Calculated properties

Compound	Symmetry	Functional	Lowest ω_opt(Γ) (< 0 if imaginary) [cm-1]
Ti4CoNi3Si4	Pm, No. 6	MACE-MPA-0 (machine-learned potential)	118.0
CoNiGeSi	Pmn21, No. 31	SevenNet-0 (machine-learned potential)	99.87